Calculated properties

low-cristobalite SiO<sub>2</sub>(101) carrying 4.9 single (Q³) SiOH groups per 100 Å², reaction O-AlMeCl* + OH → O-AlCl(CH2)* + H2O (hydrogen abstraction by a radical; following O-H* + AlMe2Cl → O-AlMeCl* + CH4; the grafted Al is bonded to one O and one OH of the surface), cell area 1.63 nm² by RPBE//r²SCAN+rVV10 (remark: not checked against measurements; no saddle was found) → overall barrier (largest rise from any state to a later one, desorption included) 0.07 eV